{"compound": "Ga on In's site near the interface of amorphous HfO2 on amorphous In2O3", "system": "3.1 Å into the amorphous In2O3 from interface 1", "method": "HSE06", "remark": "one site in one model; a metastable level; the glass itself may hold the carrier; this method missed its lab check", "(+1/0) charge transition level above the a-In2O3 VBM [eV]": 1.06}